Simulation summary

compound, space group, theory, ΔEf [eV/atom]
BaMgPt₂Ga, #119, DFT (r2SCAN), -0.85
IrSn, P6/mmm, DFT (r2SCAN), -0.17
SrGdCuSe2S, Cmcm, DFT (r2SCAN), -1.83
LiHfF5, C2/c, DFT (r2SCAN), -3.78
CaCr₂Al₂₀, #227, DFT (r2SCAN), -0.11
Ba2SnGe, P21/m, DFT (r2SCAN), -0.77
CaCrCuAs₂, #119, DFT (r2SCAN), -0.60
Eu3Al2Ge4, C2/m, DFT (r2SCAN), -0.65
W₂Mo, #12, DFT (r2SCAN), 0.01
AgTe₂F₁₁, #46, DFT (r2SCAN), -2.04
Y₂NbB₆, #191, DFT (r2SCAN), -0.72
Sc2AuZn, P4/mmm, DFT (r2SCAN), -0.65